{"formula": "Mg2CuNiGe2", "sg": "Ibam, No. 72", "xc": "r2SCAN", "a-axis lattice constant [Å]": 5.569, "lattice parameter b [Å]": 12.34, "unit-cell parameter c [Å]": 5.572, "density [g/cm3]": 5.485, "average nearest-neighbor distance [Å]": 2.531, "minimum nearest-neighbour distance [Å]": 2.404}
{"formula": "CoNi", "sg": "P-6m2, No. 187", "xc": "PBEsol", "a-axis lattice constant [Å]": 2.453, "unit-cell parameter c [Å]": 3.990}
{"formula": "HfV6Ge6", "sg": "P6/mmm", "xc": "r2SCAN", "a-axis lattice constant [Å]": 5.151, "unit-cell parameter c [Å]": 8.391}
{"formula": "TiSn4S10", "sg": "P-3m1, No. 164", "xc": "rVV10", "a-axis lattice constant [Å]": 3.687, "unit-cell parameter c [Å]": 29.12}
{"formula": "ordered SrMg0.25Zn0.75", "sg": "Pmm2, No. 25", "case": "Y atom occupying a Sr lattice site (next to 2 Mg and 5 Zn), site fraction 1/16", "xc": "r2SCAN", "a-axis lattice constant [Å]": 4.311, "lattice parameter b [Å]": 4.751, "unit-cell parameter c [Å]": 12.64, "mean dopant–neighbour distance over the 7 closest atoms [Å]": 3.167, "volume change per atom [%]": -2.950}
{"formula": "Pd2AuCu2", "case": "(001) film, about 9 Å thick ({110} on the underlying tetragonal axes)", "xc": "PBEsol", "a-axis lattice constant [Å]": 3.874, "lattice parameter b [Å]": 8.298, "average nearest-neighbor distance [Å]": 2.551, "distance between the outermost atomic planes [Å]": 7.410}
{"formula": "Cd3ZnSSe3", "sg": "Amm2", "case": "Cu substituting for Zn, 1 in 4", "xc": "r2SCAN", "a-axis lattice constant [Å]": 4.191, "lattice parameter b [Å]": 8.350, "unit-cell parameter c [Å]": 11.97, "mean dopant–neighbour distance over the 4 closest atoms [Å]": 2.431, "volume change per atom [%]": -0.665}
{"formula": "plumboselite (Pb3SeO5)", "case": "Sb atom occupying a Se lattice site, site fraction 1/4", "xc": "r2SCAN+rVV10", "a-axis lattice constant [Å]": 10.66, "lattice parameter b [Å]": 10.66, "unit-cell parameter c [Å]": 5.719, "mean dopant–neighbour distance over the 3 closest atoms [Å]": 1.904, "volume change per atom [%]": 1.341}